According to r²SCAN+U, PbMn$_{3}$(PO$_{4}$)$_{3}$ in Imma has a hole mass (along c) of 4.7 m_e and a hole mass (along a) of 6.2 m_e.

At the r²SCAN level, FeNiGe$_{4}$ in I4/mcm shows a colour CIELAB (L*) of 80, a colour CIELAB (a*) of 1, a colour CIELAB (b*) of 2 and a colour CIELAB (C*) of 2.